- amorphous ternary oxide containing indium and zinc in a mole ratio of 2 to 1, O atom (neighbours In at 2.09 Å (which has 5 O), In at 2.17 Å (5 O), In at 2.19 Å (6 O), In at 2.35 Å (6 O)), pristine structure from quench run 7, 1 eV line broadening, absolute energy scale set by the measured peak of ZnO: r2SCAN with half a core hole (remark: not checked against measurements; a learned potential made the glass) O K-edge XAS peak cross-section (1st of 2 peaks) 1.33 Mb, peak absorption cross section at the oxygen K edge (2nd peak out of 2) 0.88 Mb